With r²SCAN+D3(BJ), we obtain for a sheet of Hf2S3Te (space group C2/m) (3 layers) (remark: doubtful) an electron affinity of 5.04 eV.